Simulation summary

rhenium at the coincidence interface of copper (111) with silicon-terminated 3C-SiC(111), optimal segregation site, A = 0.72 nm² per solute, coincidence lattice of 13:9 surface meshes, azimuthal rotation 13.9°, SiC strained by -1.4% and -1.4% by r2SCAN meta-GGA (remark: an idealized interface, with no sites tried inside the SiC) -> r_min(Re–C) measured from the solute 2.42 angstrom, r_min(Re–Si) measured from the solute 2.52 angstrom, r_min(Re–Cu) measured from the solute 2.56 angstrom, QTAIM charge of the Re solute -0.11 e, Hirshfeld-partitioned magnetic moment of solute Re 0.00 μB, Voronoi volume of the Re solute 12.5 Å³